crystal, system, functional, transition-state energy relative to the gas-phase reactant [eV]
reaction IrCl(CO)3* → IrCl(CO)2* + CO* on Si-terminated IrSi(011) (axes b < a < c) precovered with 19.1 Ir per nm², 1.57 nm² cell, RPBE//rev-vdW-DF2, -1.92